First-principles data

Calculations on CoPd₆Te (space group No. 225) with r²SCAN yield a theoretical band gap of 0.00 eV.
With r²SCAN, we obtain for Sr₃Tm₂Si₅ (space group No. 11) a D_calc of 4.86 g/cm^3, a decomposition energy (negative if stable) of 110 meV per atom and a total density of states (TDOS) at EF of 0.27 per eV per atom.
Calculations on Sn₂GeO₄ (space group No. 4) with r2SCAN+rVV10 yield an enthalpy of formation of -1.62 eV per atom.
Calculations on W₃Mn₃C (space group No. 227) with r²SCAN yield an atomic volume of 12.8 Å³ per atom.
Calculations on SrSc3As3 (space group C2/m) with r²SCAN yield a D_calc of 4.47 g/cm^3, a decomposition energy (negative if stable) of 32 meV per atom, a cohesive energy Ec of 4.60 eV per atom and a total density of states (TDOS) at EF of 0.51 per eV per atom.
With r²SCAN, we obtain for the (110) surface of Fe6CoPt (space group Pm-3) an E_surf of 2.32 J/m².
Calculations on CuNi₂O₃ (space group No. 40) with r2SCAN+U yield an enthalpy of formation of -1.06 eV per atom.
With r²SCAN, we obtain for MgVBe2 (space group P2/m) a site magnetic moment (max.) of 1.61 μ_B, a spontaneous magnetization of 0.00 T and an absolute value of the spin polarization at EF of 0.00 %.